First-principles data

Q: What does DD-PBE0 give for H_i defect in amorphous In-Sn-Zn oxide, cation ratio In:Sn:Zn = 3:1:2 (remark: a learned potential made the glass; not checked against measurements)?
A: The RMS deviation of the transition level E(+1/-1) from its site average (only the hydride considered at q = -1) is 0.18 eV.

Task: estimate the DD-PBE0 result for an interstitial H atom in amorphous InGaSnZnO of composition In:Ga:Sn:Zn = 2:1:1:2 (remark: a learned potential made the glass; not checked against measurements; some of its traps are shallow in r2SCAN, and may ionise in a larger cell).
Answer: site-to-site standard deviation of the +1/-1 thermodynamic transition level 0.22 eV and standard deviation among sites of the charge-state transition level (+1/-1), after any energetically downhill hop in either charge state 0.23 eV

Task: estimate the HSE06 result for H_O (one H on an O site) in amorphous SnO2 (remark: a learned potential made the glass; not checked against measurements; the RPA puts such levels lower in energy; some of its traps are shallow in r2SCAN, and may ionise in a larger cell; at some sites another trap is over 1 eV lower).
Answer: site-to-site standard deviation of the +1/-1 thermodynamic transition level 0.45 eV and standard deviation among sites of the charge-state transition level (+1/-1), after any energetically downhill hop in either charge state 0.50 eV

Task: estimate the HSE06 (relaxed in HSE06) result for an O vacancy holding one H in amorphous In-Sn oxide (In:Sn = 5:1) (remark: a learned potential made the glass; not checked against measurements; the RPA puts such levels lower in energy; some of its traps are shallow in r2SCAN, and may ionise in a larger cell; leaves out sites that trap nothing; at some sites another trap is over 1 eV lower).
Answer: site-to-site standard deviation of the +1/-1 thermodynamic transition level 0.36 eV and standard deviation among sites of the charge-state transition level (+1/-1), after any energetically downhill hop in either charge state 0.48 eV

Q: What does DD-PBE0 give for H_O in a-InNbO (In:Nb = 5:1) (remark: a learned potential made the glass; not checked against measurements; single trapped electrons weren't searched, and may be lower in hybrids; some of its traps are shallow in r2SCAN, and may ionise in a larger cell)?
A: The site-to-site standard deviation of the +1/-1 thermodynamic transition level is 0.27 eV and the standard deviation among sites of the charge-state transition level (+1/-1), after any energetically downhill hop in either charge state is 0.24 eV.